First-principles data

PBE+D3 predicts that cubic CsSnBr3 in Pm-3m (at 0.5 GPa) has a hole conductivity effective mass (directional harmonic mean) of 0.044 m0.